With DD-PBE0 on HSE06 geometries, we obtain for substitutional Mg on the B site in hexagonal BN (at the measured lattice, charge 0, spin 1/2, about C1 symmetry, nucleus: B with 3 N at 1.41 to 1.47 Å, 3.97 Å from the atom with the most spin) a ¹¹B Fermi contact term A_iso of 3.32 MHz, an A_dip(¹¹B) (A∥ = A_iso + 2A_dip) of 2.50 MHz, a nuclear quadrupole coupling constant of ¹¹B of 3.66 MHz and a spin-up minus spin-down electron count in the atom's Voronoi cell of 0.006 electrons.